Simulation summary

Q: What does PET-MAD-S 1.6 (machine-learned potential) give for ordered Sc0.8Al0.2N [#166]?
A: The shear modulus (Hill average) is 164.4 GPa, the Young's modulus (Hill average) is 391.1 GPa, the elastic constant C11 is 436.0 GPa, the elastic constant C12 is 109.6 GPa, the elastic constant C13 is 84.68 GPa and the elastic constant C33 is 461.9 GPa.

Task: estimate the DFT-LDA result for LaB6 (lanthanum hexaboride) [#221] (at 6 GPa) (remark: without LO-TO splitting).
Answer: highest zone-center phonon frequency 1347 cm-1
In experiments on LaB6 (Pm-3m) at ambient pressure, the highest zone-centre phonon is 1242 cm⁻¹ (A1g mode, Raman).